Calculated properties

Compound, Symmetry, System, Theory, Lowest zone-center optical phonon frequency (negative if imaginary) [cm^-1]
MnIn, P6/mmm, +2% uniaxial strain along [11-20], SevenNet-0 (machine-learned potential), 45.07
Al1 Pt1 Zr1, P-62m, -, SOGGA, 101.5